DFT results

At the HSE (32% exact exchange) defect energies with charge neutrality level, Si-doped AlGaN (33% Al, [Si] = 10^19.3 cm⁻³) grown at 1200 °C with Δμ(N) = −1 eV shows a log₁₀(n/cm⁻³) of 19.24, a log10 of the cation vacancy concentration in cm⁻³, including vacancies in complexes of 17.89 and a donor chemical potential relative to saturation of 0.387 eV.
At the DFT code (r2SCAN, Freysoldt) level, Si-doped AlGaN (30% Al, [Si] = 10^19.45 cm⁻³) grown at 1150 °C with Δμ(N) = −1 eV shows a log₁₀(n/cm⁻³) of 19.45 and a donor chemical potential relative to saturation of 0.220 eV.
According to our DFT code (r2SCAN, Freysoldt), Si-doped AlGaN (35% Al, [Si] = 10^17.6 cm⁻³) grown at 1300 °C with Δμ(N) = −1.1 eV has a log₁₀(n/cm⁻³) of 17.42, a log10 of the cation vacancy concentration in cm⁻³, including vacancies in complexes of 5.450 and a donor chemical potential relative to saturation of -1.14 eV.
According to VASP (PBEsol, Makov-Payne), Si-doped AlGaN (90% Al, [Si] = 10^17.6 cm⁻³) grown at 1300 °C with Δμ(N) = −1.1 eV has a log₁₀(n/cm⁻³) of 17.39, a log10 of the concentration of fixed negative charges in cm⁻³ of 16.7 and a donor chemical potential relative to saturation of -0.894 eV.
At the HSE (32% exact exchange) defect energies with charge neutrality level, Si-doped AlGaN (79% Al, [Si] = 10^19 cm⁻³) grown at 810 °C with Δμ(N) = −1.1 eV shows a log₁₀(n/cm⁻³) of 15.39 and a donor chemical potential relative to saturation of 0.507 eV.